DFT results

RPBE+D4 predicts that Sb on the Si site at the Pnma NiSi(010)/bilayer graphene coincidence interface (one solute atom per 1.13 nm², matched at 4:21 surface cells, rotated by 12.6°, graphene strained by 2.4% and 1%) (remark: not checked against measurements; an idealized interface, with no sites tried inside the graphene) has a segregation energy at the most stable site, relative to a substitutional site in bulk NiSi (negative = favorable segregation) of -2.40 eV.
DFT-r2SCAN gives Ru on the Ni site at the (011) twin boundary in MnP-type NiSi (solute on the most highly compressed Ni site, 0.66 nm² of boundary per solute atom) (remark: not checked against measurements) an impurity segregation energy with respect to a substitutional lattice site in bulk NiSi (negative if bound) of 0.01 eV.